LAK on r²SCAN geometries run on amorphous Ga-Zn oxide (Ga:Zn = 1:1), O atom (neighbours Ga at 1.84 Å (which has 4 O), Ga at 1.84 Å (4 O), Zn at 2.03 Å (4 O); 2.49 Å from the defect) at interstitial H (charge 0; as H on metal; nearest metals Zn at 1.7 Å, Zn at 1.8 Å, Ga at 3.2 Å, Ga at 3.3 Å and Ga at 3.3 Å) (remark: a learned potential made the glass; the structure isn't a minimum in HSE06; this form is never the stable one in HSE06) finished: isotropic ¹⁷O hyperfine coupling = -33.9 MHz, principal ¹⁷O hyperfine value (smallest in size) = -22.6 MHz, principal ¹⁷O hyperfine value (middle in size) = -22.7 MHz, principal ¹⁷O hyperfine value (largest in size) = -56.4 MHz
DFT (r2SCAN) run on In-Ga-O in the amorphous phase (In:Ga at. ratio 1:1), O atom (neighbours Ga at 1.80 Å (which has 5 O), Ga at 1.86 Å (4 O), In at 2.07 Å (4 O); 3.74 Å from the defect) at an O vacancy holding one H (charge 0; as H on metal; the missing O was bonded to 3 In; nearest metals In at 1.9 Å, In at 2.1 Å, Ga at 3.2 Å, In at 3.3 Å and In at 3.5 Å) (remark: not checked against measurements; a learned potential made the glass; it may ionize in a larger cell; this form is never the stable one in HSE06) finished: isotropic ¹⁷O hyperfine coupling = -57.6 MHz, principal ¹⁷O hyperfine value (smallest in size) = -47.1 MHz, principal ¹⁷O hyperfine value (middle in size) = -47.3 MHz, principal ¹⁷O hyperfine value (largest in size) = -78.3 MHz
HSE06 on r²SCAN geometries run on reduced-density amorphous InGaZnO₄ (ρ = 4.75 g cm⁻³), O atom (neighbours Ga at 1.87 Å (which has 4 O), In at 2.13 Å (4 O), In at 2.15 Å (4 O); 3.08 Å from the defect) at an O vacancy (charge +1; the missing O was bonded to 1 In, 1 Ga and 1 Zn; nearest metals Zn at 1.9 Å, In at 2.1 Å, Ga at 2.1 Å, Ga at 3.1 Å and Zn at 3.7 Å) (remark: not checked against measurements; a learned potential made the glass; this form is never the stable one in HSE06) finished: isotropic ¹⁷O hyperfine coupling = -109 MHz, principal ¹⁷O hyperfine value (smallest in size) = -95.0 MHz, principal ¹⁷O hyperfine value (middle in size) = -95.0 MHz, principal ¹⁷O hyperfine value (largest in size) = -136 MHz
DFT (r2SCAN) run on amorphous Ga-Zn oxide (Ga:Zn = 2:1), O atom (neighbours Ga at 1.91 Å (which has 3 O), Ga at 1.98 Å (4 O), Zn at 2.09 Å (4 O), Zn at 2.28 Å (4 O); 3.56 Å from the defect) at an O vacancy holding one H (charge 0; as H on metal; the missing O was bonded to 2 Ga and 1 Zn; nearest metals Ga at 1.7 Å, Ga at 2.1 Å, Zn at 2.2 Å, Ga at 3.1 Å and Ga at 3.3 Å) (remark: not checked against measurements; a learned potential made the glass; it may ionize in a larger cell; this form is never the stable one in HSE06) finished: isotropic ¹⁷O hyperfine coupling = -124 MHz, principal ¹⁷O hyperfine value (smallest in size) = -109 MHz, principal ¹⁷O hyperfine value (middle in size) = -110 MHz, principal ¹⁷O hyperfine value (largest in size) = -151 MHz
DFT (r2SCAN) run on In-Ga-O in the amorphous phase (In:Ga at. ratio 1:5), O atom (neighbours Ga at 1.87 Å (which has 3 O), Ga at 1.92 Å (4 O), In at 2.19 Å (5 O); 2.37 Å from the defect) at an O vacancy (charge +1; the missing O was bonded to 1 In and 3 Ga; nearest metals Ga at 1.9 Å, Ga at 2.2 Å, Ga at 2.3 Å, In at 2.5 Å and Ga at 3.4 Å) (remark: not checked against measurements; a learned potential made the glass; this form is never the stable one in HSE06) finished: isotropic ¹⁷O hyperfine coupling = -80.0 MHz, principal ¹⁷O hyperfine value (smallest in size) = -71.0 MHz, principal ¹⁷O hyperfine value (middle in size) = -71.0 MHz, principal ¹⁷O hyperfine value (largest in size) = -98.0 MHz
HSE06 on r²SCAN geometries run on amorphous mixed oxide of indium, gallium and zinc in the atomic proportions 3:1:2, O atom (neighbours Zn at 2.00 Å (which has 4 O), In at 2.13 Å (5 O), In at 2.14 Å (6 O); H at 2.27 Å; 2.27 Å from the defect) at interstitial H (charge 0; as H on metal; nearest metals Zn at 1.9 Å, In at 2.1 Å, In at 2.4 Å, Zn at 2.8 Å and In at 3.3 Å) (remark: a learned potential made the glass; the structure isn't a minimum in HSE06; this form is never the stable one in HSE06) finished: isotropic ¹⁷O hyperfine coupling = -37.0 MHz, principal ¹⁷O hyperfine value (smallest in size) = -6.0 MHz, principal ¹⁷O hyperfine value (middle in size) = -7.0 MHz, principal ¹⁷O hyperfine value (largest in size) = -98.0 MHz
LAK on r²SCAN geometries run on In-Zn-O in the amorphous phase (In:Zn at. ratio 1:1), O atom (neighbours Zn at 1.94 Å (which has 4 O), In at 2.05 Å (4 O), In at 2.15 Å (6 O), Zn at 2.42 Å (5 O); 2.96 Å from the defect) at an O vacancy (charge +1; the missing O was bonded to 3 In; nearest metals In at 2.2 Å, In at 2.2 Å, In at 2.4 Å, Zn at 3.2 Å and Zn at 3.4 Å) (remark: not checked against measurements; a learned potential made the glass; it may ionize in a larger cell; this form is never the stable one in HSE06) finished: isotropic ¹⁷O hyperfine coupling = -57.8 MHz, principal ¹⁷O hyperfine value (smallest in size) = -48.5 MHz, principal ¹⁷O hyperfine value (middle in size) = -49.1 MHz, principal ¹⁷O hyperfine value (largest in size) = -75.6 MHz
LAK on r²SCAN geometries run on amorphous mixed oxide of indium, gallium and zinc in the atomic proportions 1:3:2, O atom (neighbours Ga at 1.84 Å (which has 3 O), Zn at 1.94 Å (4 O), In at 2.07 Å (5 O); 2.95 Å from the defect) at an O vacancy holding one H (charge 0; as H on metal; the missing O was bonded to 3 Ga; nearest metals Ga at 1.8 Å, Ga at 1.8 Å, Ga at 2.0 Å, Ga at 3.5 Å and Zn at 3.5 Å) (remark: not checked against measurements; a learned potential made the glass; it may ionize in a larger cell; this form is never the stable one in HSE06) finished: isotropic ¹⁷O hyperfine coupling = -51.1 MHz, principal ¹⁷O hyperfine value (smallest in size) = -42.4 MHz, principal ¹⁷O hyperfine value (middle in size) = -42.8 MHz, principal ¹⁷O hyperfine value (largest in size) = -68.1 MHz
LAK on r²SCAN geometries run on Ga-Zn-O in the amorphous phase (Ga:Zn at. ratio 1:5), O atom (neighbours Ga at 1.83 Å (which has 3 O), Zn at 1.99 Å (4 O), Zn at 2.17 Å (5 O), Zn at 2.29 Å (5 O); 2.86 Å from the defect) at an O vacancy (charge +1; the missing O was bonded to 1 Ga and 3 Zn; nearest metals Ga at 1.5 Å, Zn at 1.9 Å, Zn at 2.2 Å, Zn at 2.3 Å and Zn at 3.4 Å) (remark: not checked against measurements; a learned potential made the glass; this form is never the stable one in HSE06) finished: isotropic ¹⁷O hyperfine coupling = -37.9 MHz, principal ¹⁷O hyperfine value (smallest in size) = -24.5 MHz, principal ¹⁷O hyperfine value (middle in size) = -24.9 MHz, principal ¹⁷O hyperfine value (largest in size) = -64.3 MHz
DFT (r2SCAN) run on Ga-Zn-O in the amorphous phase (Ga:Zn at. ratio 1:2), O atom (neighbours Zn at 1.92 Å (which has 4 O), Zn at 1.97 Å (4 O), Zn at 1.97 Å (4 O); 2.54 Å from the defect) at interstitial H (charge 0; as H on metal; nearest metals Zn at 1.8 Å, Zn at 1.8 Å, Zn at 2.0 Å, Zn at 2.6 Å and Ga at 2.8 Å) (remark: a learned potential made the glass; the structure isn't a minimum in HSE06; this form is never the stable one in HSE06) finished: isotropic ¹⁷O hyperfine coupling = -24.6 MHz, principal ¹⁷O hyperfine value (smallest in size) = 1.0 MHz, principal ¹⁷O hyperfine value (middle in size) = 1.6 MHz, principal ¹⁷O hyperfine value (largest in size) = -76.4 MHz
HSE06 on r²SCAN geometries run on amorphous mixed oxide of indium, gallium and zinc in the atomic proportions 3:1:1, O atom (neighbours In at 2.07 Å (which has 4 O), In at 2.22 Å (5 O), In at 2.25 Å (6 O), In at 2.35 Å (6 O); 2.72 Å from the defect) at an O vacancy (charge +1; the missing O was bonded to 3 In; nearest metals In at 2.1 Å, In at 2.1 Å, In at 2.1 Å, Ga at 3.5 Å and In at 3.8 Å) (remark: not checked against measurements; a learned potential made the glass; this form is never the stable one in HSE06) finished: isotropic ¹⁷O hyperfine coupling = -68.1 MHz, principal ¹⁷O hyperfine value (smallest in size) = -51.5 MHz, principal ¹⁷O hyperfine value (middle in size) = -53.1 MHz, principal ¹⁷O hyperfine value (largest in size) = -99.6 MHz
LAK on r²SCAN geometries run on amorphous In-Ga-Zn oxide (In:Ga:Zn = 2:2:1), O atom (neighbours Ga at 1.88 Å (which has 4 O), Ga at 1.90 Å (5 O), Zn at 2.03 Å (5 O); H at 2.10 Å; 2.1 Å from the defect) at interstitial H (charge 0; as H on metal; nearest metals Zn at 1.7 Å, Ga at 1.9 Å, In at 2.9 Å, Ga at 3.1 Å and In at 3.1 Å) (remark: a learned potential made the glass; the structure isn't a minimum in HSE06; this form is never the stable one in HSE06) finished: isotropic ¹⁷O hyperfine coupling = -58.0 MHz, principal ¹⁷O hyperfine value (smallest in size) = -30.0 MHz, principal ¹⁷O hyperfine value (middle in size) = -31.0 MHz, principal ¹⁷O hyperfine value (largest in size) = -112 MHz
DFT (r2SCAN) run on amorphous mixed oxide of indium, gallium and zinc in the atomic proportions 1:4:1, O atom (neighbours Zn at 1.97 Å (which has 4 O), Zn at 2.00 Å (5 O), Ga at 2.03 Å (5 O), In at 2.35 Å (4 O); 3.25 Å from the defect) at an O vacancy holding one H (charge 0; as H on metal; the missing O was bonded to 1 In, 1 Ga and 1 Zn; nearest metals Ga at 1.7 Å, In at 1.8 Å, Zn at 2.1 Å, Ga at 3.5 Å and Zn at 3.6 Å) (remark: not checked against measurements; a learned potential made the glass; it may ionize in a larger cell; this form is never the stable one in HSE06) finished: isotropic ¹⁷O hyperfine coupling = -62.9 MHz, principal ¹⁷O hyperfine value (smallest in size) = -53.4 MHz, principal ¹⁷O hyperfine value (middle in size) = -53.5 MHz, principal ¹⁷O hyperfine value (largest in size) = -81.8 MHz
LAK on r²SCAN geometries run on amorphous In-Ga-Zn oxide (In:Ga:Zn = 5:1:6), O atom (neighbours Ga at 1.84 Å (which has 3 O), Zn at 2.07 Å (5 O), In at 2.21 Å (5 O), In at 2.56 Å (5 O); 2.49 Å from the defect) at an O vacancy holding one H (charge 0; as H on metal; the missing O was bonded to 3 In and 1 Ga; nearest metals In at 2.2 Å, Ga at 2.5 Å, In at 2.7 Å, In at 2.9 Å and Zn at 3.4 Å) (remark: not checked against measurements; a learned potential made the glass; it may ionize in a larger cell; this form is never the stable one in HSE06) finished: isotropic ¹⁷O hyperfine coupling = -46.3 MHz, principal ¹⁷O hyperfine value (smallest in size) = -35.5 MHz, principal ¹⁷O hyperfine value (middle in size) = -35.6 MHz, principal ¹⁷O hyperfine value (largest in size) = -67.6 MHz
DFT (r2SCAN) run on amorphous mixed oxide of indium, gallium and zinc in the atomic proportions 1:3:6, O atom (neighbours Zn at 1.93 Å (which has 3 O), Zn at 1.95 Å (4 O), Zn at 2.00 Å (4 O), Zn at 2.00 Å (5 O); 2.51 Å from the defect) at interstitial H (charge 0; as H on metal; nearest metals Zn at 1.7 Å, Zn at 1.7 Å, Ga at 2.8 Å, Zn at 2.8 Å and Zn at 3.1 Å) (remark: a learned potential made the glass; the structure isn't a minimum in HSE06; this form is never the stable one in HSE06) finished: isotropic ¹⁷O hyperfine coupling = -25.6 MHz, principal ¹⁷O hyperfine value (smallest in size) = -7.9 MHz, principal ¹⁷O hyperfine value (middle in size) = -8.1 MHz, principal ¹⁷O hyperfine value (largest in size) = -60.8 MHz
LAK on r²SCAN geometries run on amorphous In-Ga-Zn oxide (In:Ga:Zn = 4:2:3), O atom (neighbours Ga at 1.89 Å (which has 5 O), In at 2.15 Å (4 O), In at 2.22 Å (6 O); 3.09 Å from the defect) at an O vacancy (charge +1; the missing O was bonded to 1 In, 1 Ga and 1 Zn; nearest metals Ga at 1.7 Å, In at 2.0 Å, Zn at 2.3 Å, In at 3.2 Å and Zn at 3.4 Å) (remark: not checked against measurements; a learned potential made the glass; this form is never the stable one in HSE06) finished: isotropic ¹⁷O hyperfine coupling = -51.6 MHz, principal ¹⁷O hyperfine value (smallest in size) = -35.9 MHz, principal ¹⁷O hyperfine value (middle in size) = -36.4 MHz, principal ¹⁷O hyperfine value (largest in size) = -82.5 MHz
DFT (r2SCAN) run on In-Ga-O in the amorphous phase (In:Ga at. ratio 1:2), O atom (neighbours Ga at 1.86 Å (which has 4 O), Ga at 1.93 Å (5 O), Ga at 1.95 Å (3 O); 4.97 Å from the defect) at an O vacancy (charge +1; the missing O was bonded to 1 In and 2 Ga; nearest metals Ga at 1.7 Å, In at 1.9 Å, Ga at 2.3 Å, In at 2.7 Å and Ga at 3.5 Å) (remark: not checked against measurements; a learned potential made the glass; this form is never the stable one in HSE06) finished: isotropic ¹⁷O hyperfine coupling = -67.5 MHz, principal ¹⁷O hyperfine value (smallest in size) = -56.6 MHz, principal ¹⁷O hyperfine value (middle in size) = -56.8 MHz, principal ¹⁷O hyperfine value (largest in size) = -89.2 MHz
DFT (r2SCAN) run on amorphous mixed oxide of indium, gallium and zinc in the atomic proportions 1:2:1, O atom (neighbours Ga at 1.86 Å (which has 3 O), Ga at 1.97 Å (5 O), In at 2.13 Å (5 O); 2.78 Å from the defect) at an O vacancy (charge +1; the missing O was bonded to 2 Ga and 1 Zn; nearest metals Zn at 1.8 Å, Ga at 1.8 Å, Ga at 2.9 Å, Ga at 3.2 Å and Ga at 3.2 Å) (remark: not checked against measurements; a learned potential made the glass; this form is never the stable one in HSE06) finished: isotropic ¹⁷O hyperfine coupling = -35.3 MHz, principal ¹⁷O hyperfine value (smallest in size) = -26.8 MHz, principal ¹⁷O hyperfine value (middle in size) = -27.1 MHz, principal ¹⁷O hyperfine value (largest in size) = -52.1 MHz
HSE06 on r²SCAN geometries run on amorphous mixed oxide of indium, gallium and zinc in the atomic proportions 4:1:1, O atom (neighbours Ga at 1.93 Å (which has 4 O), In at 2.07 Å (4 O), In at 2.27 Å (6 O), In at 2.51 Å (6 O); 3.47 Å from the defect) at an O vacancy (charge +1; the missing O was bonded to 3 In and 2 Zn; nearest metals In at 2.4 Å, Zn at 2.4 Å, In at 2.5 Å, Zn at 2.5 Å and In at 2.6 Å) (remark: not checked against measurements; a learned potential made the glass; it may ionize in a larger cell; this form is never the stable one in HSE06) finished: isotropic ¹⁷O hyperfine coupling = -42.5 MHz, principal ¹⁷O hyperfine value (smallest in size) = -32.3 MHz, principal ¹⁷O hyperfine value (middle in size) = -32.9 MHz, principal ¹⁷O hyperfine value (largest in size) = -62.4 MHz
DFT (r2SCAN) run on amorphous mixed oxide of indium, gallium and zinc in the atomic proportions 1:1:4, O atom (neighbours Zn at 1.91 Å (which has 4 O), Zn at 1.94 Å (4 O), Zn at 1.95 Å (3 O), Zn at 2.09 Å (4 O); 3.51 Å from the defect) at an O vacancy (charge +1; the missing O was bonded to 4 Zn; nearest metals Zn at 1.9 Å, Zn at 2.1 Å, Zn at 2.3 Å, Zn at 3.1 Å and In at 3.5 Å) (remark: not checked against measurements; a learned potential made the glass; this form is never the stable one in HSE06) finished: isotropic ¹⁷O hyperfine coupling = -30.8 MHz, principal ¹⁷O hyperfine value (smallest in size) = -22.9 MHz, principal ¹⁷O hyperfine value (middle in size) = -22.9 MHz, principal ¹⁷O hyperfine value (largest in size) = -46.6 MHz
LAK on r²SCAN geometries run on amorphous mixed oxide of indium, gallium and zinc in the atomic proportions 2:1:1, O atom (neighbours Zn at 1.92 Å (which has 4 O), Zn at 1.95 Å (4 O), In at 2.20 Å (5 O), In at 2.28 Å (5 O); 2.63 Å from the defect) at an O vacancy holding two H (charge +1; as two H on metals; the missing O was bonded to 1 In, 1 Ga and 2 Zn; nearest metals In at 1.8 Å, Zn at 2.2 Å, Zn at 2.2 Å, Ga at 2.3 Å and Zn at 3.5 Å) (remark: a learned potential made the glass; the structure isn't a minimum in HSE06; this form is never the stable one in HSE06) finished: isotropic ¹⁷O hyperfine coupling = -19.6 MHz, principal ¹⁷O hyperfine value (smallest in size) = -6.5 MHz, principal ¹⁷O hyperfine value (middle in size) = -6.7 MHz, principal ¹⁷O hyperfine value (largest in size) = -45.7 MHz
DFT (r2SCAN) run on Ga-Zn-O in the amorphous phase (Ga:Zn at. ratio 5:1), O atom (neighbours Ga at 1.88 Å (which has 4 O), Ga at 1.88 Å (4 O), Ga at 1.92 Å (3 O); 2.96 Å from the defect) at an O vacancy holding one H (charge 0; as H on metal; the missing O was bonded to 2 Ga and 1 Zn; nearest metals Ga at 1.6 Å, Ga at 1.8 Å, Zn at 2.2 Å, Ga at 2.9 Å and Ga at 3.1 Å) (remark: not checked against measurements; a learned potential made the glass; it may ionize in a larger cell; this form is never the stable one in HSE06) finished: isotropic ¹⁷O hyperfine coupling = -62.9 MHz, principal ¹⁷O hyperfine value (smallest in size) = -51.1 MHz, principal ¹⁷O hyperfine value (middle in size) = -51.3 MHz, principal ¹⁷O hyperfine value (largest in size) = -86.1 MHz
DFT (r2SCAN) run on glassy Ga₂O₃, O atom (neighbours Ga at 1.85 Å (which has 4 O), Ga at 1.89 Å (3 O), Ga at 2.02 Å (5 O); 3.1 Å from the defect) at an O vacancy (charge +1; the missing O was bonded to 3 Ga; nearest metals Ga at 1.9 Å, Ga at 2.0 Å, Ga at 2.2 Å, Ga at 3.1 Å and Ga at 3.3 Å) (remark: not checked against measurements; a learned potential made the glass; this form is never the stable one in HSE06) finished: isotropic ¹⁷O hyperfine coupling = -58.8 MHz, principal ¹⁷O hyperfine value (smallest in size) = -49.4 MHz, principal ¹⁷O hyperfine value (middle in size) = -49.6 MHz, principal ¹⁷O hyperfine value (largest in size) = -77.4 MHz